First-principles data

compound & space group & method & remark & result \\
\hline
C$_{10}$H$_{14}$O$_{4}$Pt & P$\bar{1}$, no. 2 & DFT-LDA & doubtful & hole mass (harmonic mean over directions) 2.445 m_e \\
C$_{7}$H$_{8}$N$_{4}$Se & P2$_{1}$, no. 4 & MACE-MPA-0+D3(BJ) (machine-learned potential) & without LO-TO splitting & highest zone-center phonon frequency 3145 cm-1 \\